[r²SCAN] Zr3TiO (Pm-3m): lattice constant a = 4.477 Å
[BLYP] Ba2SiS4 (Ama2, #40), Ge_Si, sublattice concentration 1/4 (remark: doubtful: it includes the strain energy of another functional's geometry): substitution energy = 1.1 eV
[PBEsol] VGe2 (P6222): formation energy = -0.3 eV per atom
[r²SCAN] CaIrO3 (R-3, #148): density of states within about 0.2 eV of the Fermi level = 0.235 states/eV per atom, spin polarisation near the Fermi level = -68.10 %, largest spin moment on one atom = 0.519 μB
[HSE06] In5SnSb3Te (P1, #1), neutral Va_In (site 3 of 5), 30-atom host supercell: calculated gap between filled and empty levels = 0.000 eV
[PBEsol] Y2Pt4InAl (P-3m1): elastic constant C33 = 192.7 GPa, elastic constant C44 = 54.09 GPa, Poisson's ratio (Hill average) = 0.359, longitudinal speed of sound in a polycrystal = 4.088 km/s, transverse speed of sound in a polycrystal = 1.918 km/s, elastic Debye temperature = 240.8 K
[r²SCAN] Sr4Pd8In3Ga (Fmm2, #42): mean distance from Ga to its 6 nearest neighbours = 2.582 Å
[HSE06] AgHg2BSe4 (I-4, #82), K_Ag, sublattice concentration 1/4 (remark: doubtful: it includes the strain energy of another functional's geometry): substitution energy = -0.7 eV